Computed values

Q: What does LAK with a full core hole on r²SCAN geometries give for the mean spectrum of 8 random O atoms in amorphous In-Ga oxide (In:Ga = 1:1) (defect-free, quenched sample 3, 1 eV broadening, energy scale calibrated to ZnO's measured peak) (remark: not checked against measurements; a learned potential made the glass)?
A: The O K-edge XANES peak height (absolute cross section, peak 1 of 3) is 0.99 Mb, the O K-edge XAS peak cross-section (peak 2 of 3) is 0.79 Mb and the O K-edge absorption cross section at the 3rd of 3 peaks is 0.67 Mb.

Task: estimate the a collision-limit estimate on PBE0-D3(BJ) result for the gas-phase reaction [Ga(NH2)3]2 → 2 Ga(NH2)3 (remark: not checked against measurements).
Answer: upper bound on log10(k∞/s⁻¹) at 200 °C 0.9, upper bound on log10(k∞/s⁻¹) at 300 °C 4.0 and upper bound on log10(k∞/s⁻¹) at 400 °C 6.3

Q: What does PW6B95-D3(BJ)//ωB97X-D3(BJ) give for the reactant complex of the gas-phase reaction CoCp(CO) + SiH3OH → CoH(OSiH3)Cp(CO) (triplet; second reactant: a molecular model of a lone silanol, in its smallest model; surface modeled: silica) (remark: not checked against measurements)?
A: The 298 K enthalpy referenced to the isolated reactants is -27.7 kJ mol⁻¹.

Task: estimate the rev-vdW-DF2 result for cyclo[CCCCHCHCH] adsorbed on Al-terminated RuAl(100).
Answer: shortest interfacial C–Ru bond, adsorbate C to surface Ru 2.31 Å, shortest interfacial C–Al bond, adsorbate C to surface Al 1.96 Å, d_max(C-C) within the adsorbate 1.43 Å and adsorbate C–H bond length 1.09 Å